r²SCAN run on zinc-blende ZnS, Ta_Zn finished: shortest Ta–S separation, defect charge +1 = 2.39 angstrom, Ta off-site displacement, q = +1 = 0.03 angstrom, shortest Ta–S separation, defect charge 0 = 2.38 angstrom, Ta off-site displacement, q = 0 = 0.32 angstrom
DD-RSH-CAM run on Zn4SeS3 (space group P-43m, #215), Ta_i, alloy with an ordered atomic arrangement finished: shortest Ta–S separation, defect charge +5 = 2.27 angstrom, shortest Ta–S separation, defect charge +4 = 2.56 angstrom, shortest Ta–S separation, defect charge +3 = 2.57 angstrom, shortest Ta–S separation, defect charge +2 = 2.62 angstrom, shortest Ta–Zn separation, defect charge +1 = 2.52 angstrom, shortest Ta–S separation, defect charge -1 = 2.44 angstrom